| crystal | system | method | remark | result |
|---|---|---|---|---|
| m-HfO2(001) on a-SiO2 | interstitial H (charge +1; 0.4 Å into the amorphous SiO2 from the interface; nearest its centre are H at 0.0 Å, O at 1.0 Å and O at 2.2 Å) in a stack | PBEsol on HSE06 geometries | atoms' shifts narrowly missed their lab check; one small model of the interface | initial-state O 1s BE with the defect minus that without it, for one atom 1.0 Å from the defect center 1.69 eV; initial-state O 1s BE with the defect minus that without it, for one atom 2.2 Å from the defect center 0.43 eV; initial-state O 1s BE with the defect minus that without it, for one atom 2.4 Å from the defect center 0.46 eV; initial-state Hf 4f BE with the defect minus that without it, for one atom 2.5 Å from the defect center 0.69 eV; initial-state Hf 4f BE with the defect minus that without it, for one atom 2.6 Å from the defect center 0.70 eV; initial-state O 1s BE with the defect minus that without it, for one atom 2.8 Å from the defect center 0.30 eV |
| amorphous HfO2 between TiN(001) electrodes with 5.2 more O per nm² | O vacancy (4.2 Å into the amorphous HfO2 from the electrode's outer plane; nearest its centre are O at 2.0 Å, Hf at 2.1 Å and O at 2.2 Å) in a stack | PBEsol on r2SCAN geometries | atoms' shifts narrowly missed their lab check; one small model of the interface; the stack has a lower, rebuilt form; includes a wider rearrangement of the stack | initial-state O 1s BE with the defect minus that without it, for one atom 2.0 Å from the defect center -0.13 eV; initial-state Hf 4f BE with the defect minus that without it, for one atom 2.1 Å from the defect center 0.33 eV; initial-state O 1s BE with the defect minus that without it, for one atom 2.2 Å from the defect center 0.85 eV; initial-state Hf 4f BE with the defect minus that without it, for one atom 2.6 Å from the defect center 0.09 eV; initial-state O 1s BE with the defect minus that without it, for one atom 2.7 Å from the defect center 0.16 eV; initial-state O 1s BE with the defect minus that without it, for one atom 2.8 Å from the defect center -0.18 eV |
| SiO2 on the basal planes of 4H-SiC | C dangling bond (backed by three Si, a C adatom over a second-layer C) with added F (charge 0; 1.1 Å into the amorphous SiO2 from the interface at the Si face (0001) of 4H-SiC; nearest its centre are C at 0.7 Å, F at 0.7 Å and Si at 2.5 Å) in a stack | PBEsol on HSE06 geometries | atoms' shifts narrowly missed their lab check; one small model of the interface | initial-state O 1s BE with the defect minus that without it, for one atom 3.4 Å from the defect center -0.06 eV; initial-state Si 2p BE with the defect minus that without it, for one atom 3.6 Å from the defect center -0.11 eV; initial-state O 1s BE with the defect minus that without it, for one atom 3.6 Å from the defect center -0.10 eV; initial-state O 1s BE with the defect minus that without it, for one atom 3.8 Å from the defect center -0.06 eV; change in C 1s binding energy on introducing the defect (initial-state model, 2-atom average at 3.8 Å from the defect centre) 0.01 eV; change in C 1s binding energy on introducing the defect (initial-state model, 2-atom average at 3.9 Å from the defect centre) 0.02 eV |
| amorphous Al2O3 on amorphous InGaZnO4 | O vacancy with added N (charge -1; 2.6 Å into the amorphous Al2O3 from the interface; nearest its centre are N at 0.0 Å, Al at 1.8 Å and Al at 1.9 Å) in a stack | PBEsol on HSE06 geometries | atoms' shifts narrowly missed their lab check; one small model of the interface; includes a wider rearrangement of the stack | defect-induced O 1s BE shift without final-state effects (one atom 3.2 Å from the defect center, higher signed value of the 2 site types there) 0.43 eV; initial-state Al 2p BE with the defect minus that without it, for one atom 3.2 Å from the defect center -0.23 eV; initial-state O 1s BE with the defect minus that without it, for one atom 3.7 Å from the defect center 0.24 eV |